Crystal & Space group & System & Method & Result \\
\hline
ScAu2 & I4/mmm & (001) surface, 8.8 Å film & PBE & workfunction 4.8 eV \\
Ni₂YLaC₄ & No. 25 & neutral point defect La_Y, 32-atom supercell, elemental reference states & PBE & E_f 0.3 eV \\